Calculated properties

[hybrid DFT (HSE06)] diamond cubic elemental silicon (Fd3̄m, No. 227), Ge_Si–Cuᵢ complex, charge 0, spin 1/2, about C2v symmetry, nucleus: Si with 4 Si at 2.35 to 2.36 Å, 4.8 Å from the atom with the most spin, mean of 2 alike (remark: probably depends on the cell's size; the isotropic part lacks core polarization): isotropic part of the ²⁹Si hyperfine tensor = -58.8 MHz, A_dip(²⁹Si) (A∥ = A_iso + 2A_dip) = -1.70 MHz
[hybrid DFT (HSE06)] α-quartz silicon(IV) oxide, Al_Si–Ga_Si complex, charge -1, spin 1/2, about C1 symmetry, nucleus: Si with 4 O at 1.58 to 1.62 Å, 3.91 Å from the atom with the most spin (remark: the isotropic part lacks core polarization): isotropic part of the ²⁹Si hyperfine tensor = 1.16 MHz, A_dip(²⁹Si) (A∥ = A_iso + 2A_dip) = -0.32 MHz
[hybrid DFT (HSE06)] 4H-carborundum (P6₃mc, No. 186), Be_Si–F_C complex, 4H polytype, charge 0, spin 1/2, on the hexagonal site of Si and the quasi-cubic site of C, about C1 symmetry, nucleus: Si with 3 C at 1.85 to 1.86 Å, with the most spin (remark: this charge is never the stable one; the isotropic part lacks core polarization): isotropic part of the ²⁹Si hyperfine tensor = -307 MHz, A_dip(²⁹Si) (A∥ = A_iso + 2A_dip) = -61.8 MHz
[PBEsol on HSE06 geometries] beta-trisilicon tetranitride (P6₃/m, No. 176), Os_Si, charge +2, spin 1, about Cs symmetry, nucleus: Si with 4 N at 1.71 to 1.76 Å, 3.02 Å from the atom with the most spin, mean of 2 alike (remark: the ground state is unsure; the isotropic part lacks core polarization): isotropic part of the ²⁹Si hyperfine tensor = -5.48 MHz, A_dip(²⁹Si) (A∥ = A_iso + 2A_dip) = -1.20 MHz